At the r²SCAN level, a neutral C antisite on the Si site (site 1 of 2) in C2SiTi in P3m1, #156 (32-atom cell, from the pure elements) shows an energy of formation of 5.04 eV.

At the SevenNet-0+D3(BJ) (machine-learned potential) level, a neutral Se-on-Sn antisite (next to 4 S and 2 Se) in Zr2Sn2S5Se3 in Cm (24-atom cell, from the pure elements) shows an energy of formation of 2.05 eV.